Simulation summary

Crystal	Symmetry	System	Method	Remark	Calculated E_gap [eV]
Ba2ZnSn	Fm-3m	-	HSE06	doubtful: the gap is so narrow that the bands may be crossed or inverted	0.12
tetragonal Al2CS	P-4m2	-	AK13	-	1.20
orthorhombic CuAgIn4Sn4	Amm2	-	HSE06	-	0.00
hexagonal RbBaAs	P6_3/mmc	cell parameters taken from KBaAs	evGW@r2SCAN	-	1.52
TaAu	P4/mmm	-	HSE06	-	0.00
hexagonal La3CuSnSe7	P6_3	+2.4% biaxial strain parallel to (0001), zero out-of-plane strain	PBEsol	-	1.26
monoclinic TiGeN2O	Cc	-	LDA	-	2.56
K2CuI	Cmcm	-	SG4	-	0.00